First-principles data

| crystal | case | method | remark | (-1/-2) charge transition level above the VBM of 4H-SiC [eV] | (-2/-3) charge transition level above the VBM of 4H-SiC [eV] |
|---|---|---|---|---|---|
| near-interface V_Si at the polar faces of 4H-SiC under nitrided SiO2 | 3.8 Å into the 4H-SiC from interface 2, the C face, (000-1), of 4H-SiC against nitrided SiO2, at a site bonded to 4 C | TASK | one site in one model; the same calculation in HSE06 missed its lab check | 2.01 | 2.47 |